First-principles data

DFT-r2SCAN predicts that a (010)-oriented scandium disilicate surface [P-1] has a surface formation energy of 1.1 J/m².
DFT-r2SCAN predicts that a (131)-oriented Mg6Se5S surface [C2/m] has a surface formation energy of 0.4 J/m².
DFT-r2SCAN predicts that the (001) surface plane of hafnium zirconium oxide (Hf6Zr3O) [Cmc2_1] has a surface formation energy of 2.0 J/m².
r2SCAN+rVV10 gives the (010) surface plane of barium lanthanum silver selenide (BaLaAgSe3) [Cmcm] a surface formation energy of 0.7 J/m².
DFT-r2SCAN gives the (101) surface of Al4SnO7 [Pmn21] (remark: perhaps lowered by a distortion) a surface formation energy of 1.2 J/m².
DFT-r2SCAN predicts that the (001) surface plane of magnesium aluminum oxide (Mg3Al14O24) [Cm] has a surface formation energy of 1.5 J/m².
DFT-r2SCAN predicts that a (011)-oriented SrBa3Sb2O9 surface [P-1] (remark: perhaps lowered by a distortion) has a surface formation energy of 1.0 J/m².
DFT-r2SCAN gives the (0001) surface plane of W2Al intermetallic [P-3m1] a surface formation energy of 2.9 J/m².
DFT-r2SCAN predicts that a (100)-oriented TiLa8Sr2Si5O26 surface [P1] has a surface formation energy of 0.9 J/m².
DFT-r2SCAN predicts that a (10-1)-oriented Ti5Mg4GeO16 surface [Cm] has a surface formation energy of 1.1 J/m².
DFT-r2SCAN predicts that the (100) surface of HfTa11Si24 [C2] has a surface formation energy of 2.3 J/m².
DFT-r2SCAN predicts that the (001) surface plane of strontium cadmium arsenide (Sr2CdAs2) [Cmc2_1] (remark: may be polar) has a surface formation energy of 0.8 J/m².